{"formula": "MgPd4Zn2Ge", "sg": "P4/mmm, tetragonal", "xc": "r2SCAN meta-GGA", "remark": "metallic, and in good metals electrons carry most of the heat", "bulk over shear modulus": 4.69, "longitudinal sound speed [km/s]": 4.40, "transverse sound speed [km/s]": 1.79, "mean sound speed [km/s]": 2.03, "Debye temperature [K]": 247, "minimum lattice thermal conductivity [W/(m K)]": 0.74}